Computed values

Calculations on barium trisulfide (Aea2) with PBEsol+D3(BJ) yield a lowest zone-centre optic mode frequency (negative when imaginary) of 48.49 1/cm.
With PBEsol, we obtain for O₃S₃V₄ (C2) (remark: doubtful) a largest local spin magnetic moment μ_spin of 1.623 μB.
Calculations on FeSi-type RuSi (P213) (+1% uniaxial strain along [110]) with SOGGA11 yield a lowest zone-centre optic mode frequency (negative when imaginary) of 166.1 1/cm.
With SevenNet-l3i5 (machine-learned potential), we obtain for CrIr₃Mn₃V (P-6m2) (-1% [11-20] uniaxial strain) a lowest zone-centre optic mode frequency (negative when imaginary) of -29.37 1/cm.
Calculations on InScSe₂ (P6₃/mmc) with PET-OMat-S (machine-learned potential) yield a volume of 26 A^3/atom.
With r²SCAN, we obtain for Ca2RhCuGa (Imm2) (at 1 GPa) an average DOS within approximately ±0.2 eV of the Fermi level of 0.473 states/eV per atom.
With evGW0@r2SCAN, we obtain for Sn4S5O (Cm) a computed VBM–CBM gap of 2.1 eV.
With HSE06, we obtain for Cd₂O₃Sr (Immm) a computed VBM–CBM gap of 1.3 eV.